Computed values

Ti3Si4 (space group Cmcm, orthorhombic) was studied in r²SCAN, where its elastic shear modulus equals 85 GPa and its Young's modulus (Y) equals 212 GPa. Within r2SCAN+rVV10, α-strontium pyrophosphate is found to have an elastic shear modulus of 31 GPa and a Young's modulus (Y) of 82 GPa. zinc-blende cobalt(II) oxide was studied in r²SCAN, where its elastic shear modulus equals 37 GPa and its Young's modulus (Y) equals 103 GPa. When CoO (Fm-3m) is measured, the Young's modulus is 170 GPa. When CoO (cubic, Fm-3m) is measured, the shear modulus is 70 GPa (293 K, polycrystal average from single-crystal data). K2GeSe3 (space group P-1, triclinic) was studied in r2SCAN+rVV10, where its elastic shear modulus equals 9 GPa and its Young's modulus (Y) equals 22 GPa.